Calculated properties

Formula	Case	Method	Remark	Result
trimethylsilylated α-cristobalite SiO$_{2}$(101) (2.4 OSiMe3/nm², 2.4 OH/nm²)	recoil ejection of Si(CH3)3 from the surface, recoil group: whole Si(CH$_{3}$)$_{3}$, direction: outward normal, surface attachment: 1 Si-O bond, depth of group's Si below highest atom: 2.25 Å, cell: 1.63 nm², temperature: 0 K	PBEsol on r2SCAN geometries	not checked against measurements	energy cost of removing a neutral Si(CH$_{3}$)$_{3}$ group with both fragment and surface held rigid 5.99 eV
regular C–O bond in the interfacial region of SiO$_{2}$ on 4H-SiC(1$\bar{1}$00)	0.4 Å into the amorphous SiO2 from interface 1, total charge 0, reaction: C-O + H2O → C-OH + H-O	r2SCAN+rVV10	one path at one site in one model; may include a change elsewhere in the stack; not checked against measurements	transition-state energy, E$_{TS}$, with the bare neutral site and H$_{2}$O in the gas phase as the energy zero 1.97 eV
zinc-blende GaAs	Be on the Ga site neighboring an As-on-Ga antisite, charge +1, Cs symmetry, local vibrational mode: the 2nd highest of 3	PBEsol at r2SCAN's lattice	-	harmonic vibrational frequency (64-site supercell, single k-point) 481 1/cm
a-InGaZnO$_{4}$ (6.9 OH/nm²)	band of the bend of OH bonded to In and Zn (the higher in wavenumber of 2 such; one mode per cell) at the reacting site before the step O-H* + O-SiH2(NHtBu)* → (O)2SiH2* + tBuNH2 (earlier: SiH2(NHtBu)2 binds at O-H and loses NHtBu as tBuNH2), slab model with a cell area of 1.2 nm²	r2SCAN+rVV10	such values missed their lab check in r2SCAN+rVV10; one small patch, and a learned potential made the glass	harmonic frequency 879 1/cm; harmonic frequency of the deuterated isotopologue (D replacing H) 647 1/cm
step CH$_{3}$CH$_{2}$OH* → CH$_{3}$CHOH* + H* on hfac-precovered Rh(111) (1.3 hfac/nm²)	1.57 nm² cell, hfac: hexafluoroacetylacetonate	RPBE//rev-vdW-DF2	-	activation energy (E$_{a}$) relative to the adsorbed reactant state 0.82 eV; E$_{TS}$ − E(separately adsorbed products) 0.62 eV
Sn cluster of 6 atoms on β-Si$_{3}$N$_{4}$(10$\bar{1}$0) carrying 4.5 NH$_{2}$/nm² and 4.5 NH/nm²	best structure from the search, no reaction with the substrate	GGA-PBEsol	the same calculation in r2SCAN+rVV10 missed its lab check; may include a change of the surface itself	per-atom dissociation energy of the supported cluster into isolated adatoms 1.68 eV; adatom detachment energy (one atom, final state an isolated adatom) 2.06 eV
the reaction Ir(MeCp)(cod)* → Ir(cod)* + (MeCp)* on Ir(211) precovered with 1.1 (MeCp) per nm²	1.82 nm² cell, cod: 1,5-cyclooctadiene	harmonic transition-state theory on r2SCAN+rVV10//rev-vdW-DF2	the same calculation in rev-vdW-DF2 missed its lab check on clean surfaces' barriers; an adsorbate's ring lies on the surface, and has nearly left its metal; may be too fast, as any rise to the separated fragments isn't counted	log10 k$_{fwd}$ (s⁻¹) at 200 °C 12.5; log10 k$_{fwd}$ (s⁻¹) at 300 °C 12.6; log10 k$_{fwd}$ (s⁻¹) at 400 °C 12.6
HfF4(100)	ligand transfer F* + TiCl4 → Cl* + TiFCl3, which hands Cl to a top Hf atom (originally bonded to 6 F; already with 2 Cl in place of as many F), 1.52 nm² cell	ωB97M-V//r2SCAN+rVV10	not checked against measurements	E$_{ads}$ before reaction (negative = bound) -1.05 eV